Calculated properties

Compound & Space group & Case & Functional & Result \\
\hline
PtAgCu2 & P4mm, #99 & on the lattice of NiAgCu2 & HSE06 & DOS near EF (about ±0.2 eV) 0.239 states/eV per atom; mean Fermi velocity ⟨vF⟩ 11.22 10⁵ m/s \\
Mg3ZnO4 & P3m1 & -0.75% biaxial strain in the (0001) plane & LDA & atomic volume 11.5 Å³/atom \\